freestanding (010)-oriented Hf₀.₅Zr₀.₅O₂ thin film 6 cation layers thick, cut from the ferroelectric orthorhombic Pca2_1 phase, polar c axis, Hf/Zr ordered in alternate planes, 2 × 1 lateral cell, clean slab, 1 substitutional Sr at Hf sites with 1 vacant O site per 53 Å² cell, dopants in the middle of the slab
functional: r2SCAN+rVV10
remark: not checked against measurements; includes a lasting rearrangement of the host
mean effective coordination number of Sr: 7.0
mean bond length of Sr: 2.470 Å
mean Bader charge of Sr: 1.60 e
shortest distance from Sr to O vacancy: 1.62 Å
mean change in the bond vectors far from the dopants: 0.05 Å